DFT results

Mn diffusing by the vacancy mechanism in VN (P-6m2) (on V's site, paired with a vacancy of V) was studied in RPBE on r2SCAN geometries, where its magnetic moment of Mn at the transition state equals 1.80 μB.
Within HSE06 ΔSCF on r2SCAN+rVV10 geometries, a C atom (in a molecule with no bond to the surface; bonded to 3 H and C) of intact adsorbed Si(nPr)(OMe)3 on α-cristobalite SiO2(101) with 2.4 OSiMe3 and 2.4 OH per nm² (coverage 0.61 per nm²) (remark: its lab check passed, but had no case like this; one of several forms of this termination) is found to have a C 1s binding energy (referenced to the vacuum level of the adsorbate-free surface, calibrated to one measured line) of 290.12 eV.
Within r2SCAN on HSE06 geometries, Hf on the Zr site complexed with Nb on the Zr site (HfZr–NbZr) in monoclinic ZrO2 (charge -1, spin 1, about C1 symmetry, nucleus: Nb with 7 O at 2.11 to 2.28 Å, part of the defect and with the most spin) is found to have an atomic spin population (Voronoi partitioning) of 1.393 electrons.
Within ωB97M-V//ωB97X-D3(BJ), the dissociation of gas-phase LaCl2(NiPr2)⁺ into LaCl(NiPr2)⁺ and Cl (remark: not checked against measurements) is found to have a ΔE_diss(0 K) of 2.98 eV.